Computed values

amorphous In-Zn oxide (In:Zn = 5:1), O atom (bonded to 3 In; 3.74 Å from the defect) at interstitial H (charge -1; as a hydroxyl; nearest metals In at 2.6 Å, In at 2.8 Å, In at 2.8 Å, In at 2.8 Å and In at 2.8 Å) | LAK on r²SCAN geometries (remark: such values missed their lab check; a learned potential made the glass; it may ionize in a larger cell; metals trap two of the electrons, and in HSE06 such forms are almost never as stable as charge +1; includes a lasting rearrangement of the glass; the sign means little, as η is near 1) | electric quadrupole coupling constant C_Q of the O-17 nucleus -2.35 MHz
amorphous indium gallium zinc oxide with an atomic ratio of In:Ga:Zn = 3:1:2, O atom (bonded to 3 In and 1 Zn; 3.58 Å from the defect) at an O vacancy (charge 0; the missing O was bonded to 3 In and 1 Ga; nearest metals In at 1.5 Å, Ga at 1.8 Å, In at 2.3 Å, In at 2.4 Å and Zn at 3.0 Å) | r2SCAN (remark: not checked against measurements; a learned potential made the glass; it may ionize in a larger cell; with the core hole its sign may differ) | initial-state O 1s binding energy relative to the average for oxygen in the defect-free film 0.20 eV | defect-induced initial-state shift in the O 1s binding energy of the same atom -0.02 eV
interstitial Ir in amorphous GeS2, charge state q = 0, lowest-energy site per supercell, averaged over supercells | DD-PBE0 on r²SCAN geometries (remark: not checked against measurements; a learned potential made the glass; the guest binds to a flaw of the glass in some cells) | E_sol (ref. free Ir atom) -6.64 eV
otherwise H-passivated Ge(001)-(2×1) surface, band of the antisymmetric stretch of H bonded to B and Ge (mixed with the symmetric stretch of H bonded to B and Ge; one mode per cell) at the reacting site after the step B2H6(g) → BH3* + BH3(g) (at the two atoms of one dimer (bare Ge and bare Ge)), simulation cell of 2.6 nm² | PBEsol (remark: not checked against measurements; the product may have lower forms; rough, from few k-points) | in-plane IR intensity per cell (x + y) 210 km/mol
GaP (#216), H_i at the Ga core of the Lomer edge dislocation, Burgers vector 1/2⟨110⟩, line along ⟨110⟩, glide plane (001), core structure: 5/7 ring, one defect per 15.4 Å of line | HSE06 on r²SCAN geometries (remark: the same calculation in r2SCAN missed its lab check in Si; includes the potential of a charged line, which depends on the cell; the crystal between the cell's cores is strongly sheared) | segregation energy to the dislocation with EF at VBM + 0.5 eV, sign chosen so that positive means attraction 1.70 eV | segregation energy to the dislocation with EF at VBM + 1.59 eV, sign chosen so that positive means attraction 1.13 eV
cubic diamond (C), substitutional nitrogen adjacent to substitutional tin, charge -1, atom: Sn with 1 N at 1.84 Å and 8 C at 1.90 to 2.55 Å, part of the defect | PBEsol ΔSCF on r²SCAN geometries (remark: such values missed their lab check, which had only other elements; one k-point can split like atoms by about 0.3 eV) | Sn 3d core-level binding energy shift relative to substitutional Sn on the C site in charge state 0 -1.09 eV
a-InGaO (In:Ga = 1:2), Ga atom (bonded to 6 O; 3.85 Å from the defect) at an O vacancy holding one H (charge -1; as H on metal; the missing O was bonded to 2 In and 1 Ga; nearest metals In at 1.6 Å, Ga at 1.8 Å, In at 2.5 Å, Ga at 3.1 Å and Ga at 3.3 Å) | HSE06 on r²SCAN geometries (remark: such values missed their lab check; a learned potential made the glass; metals trap two of the electrons, and in HSE06 such forms are almost never as stable as charge +1) | ⁷¹Ga C_Q 15.9 MHz
amorphous indium gallium zinc oxide with an atomic ratio of In:Ga:Zn = 3:1:1, O atom (bonded to 1 In and 2 Ga at 1.83 to 2.11 Å), quenched structure 5, no defects | r2SCAN (remark: such values missed their lab check; a learned potential made the glass) | electric quadrupole coupling constant C_Q of the O-17 nucleus 4.76 MHz | asymmetry parameter of the nuclear quadrupole interaction 0.82